First-principles data

NaInNpBr₆ in P-31c by r2SCAN+rVV10 => average volume per atom 34.9 Å^3/atom